DFT results

| compound | symmetry | case | functional | formation energy [eV] |
|---|---|---|---|---|
| Cu₆Pt | I4/mmm | neutral Pt vacancy (V_Pt), 35-atom cell, Pt-rich | r2SCAN meta-GGA | 1.58 |